Computed values

PBEsol+D3 gives Sr4O3F2 (C2/m) a V/N of 18.4 Å³/atom. DFT-PBEsol predicts that monoclinic ordered Hg$_{0.75}$Cd$_{0.25}$S$_{0.5}$Te$_{0.5}$ (Cm) has a V/N of 29.8 Å³/atom. DFT-PBEsol gives hexagonal ScZn$_{2}$ (P6$_{3}$/mmc) a V/N of 16.2 Å³/atom. DFT (r2SCAN) predicts that hexagonal Mg$_{3}$Y$_{3}$AgZn$_{2}$ (P$\bar{6}$2m) has a V/N of 22.9 Å³/atom.